{"compound": "SiO2(0001) (α-quartz, 9.7 geminal SiOH/nm²)", "system": "etch step (*O)2SiF2 + HF(g) + MeOH(g) → (*O)SiF3 + *OH + CH3OH(g) (HF breaking the Si-O back bond, with MeOH as the proton's relay), periodic slab with a lateral area of 1.44 nm²", "method": "HSE06-D3(BJ)//r2SCAN+rVV10 with a CCSD(T) cluster correction", "remark": "not checked against measurements", "coadsorption energy E_coads of both reactant molecules (negative = bound) [eV]": -1.34, "ΔE (separated reactants → separated products) [eV]": 0.09, "reaction energy ΔE_r (free reactants to adsorbed products, desorption excluded) [eV]": -0.37}